DFT results

Within r²SCAN, the (103) surface of Au1 Ba1 Pt1 Sn2 [P4/nmm] is found to have a surface energy per unit area of 0.8 J/m². Ga1 La1 Te2 [P2$_{1}$/m] was studied in r2SCANh, where its volume per atom equals 30 Å3/atom. The (11$\bar{2}$) surface of As4 Te4 [P2$_{1}$/c] was studied in r2SCAN+rVV10, where its surface energy per unit area equals 0.2 J/m². B6 Co21 Ge2 [Fm$\bar{3}$m] was studied in r²SCAN, where its magnetic moment per atom equals 0.9 μB per atom. Experimentally, it has a saturation moment per atom of 0.406 μB (Cr23C6 type).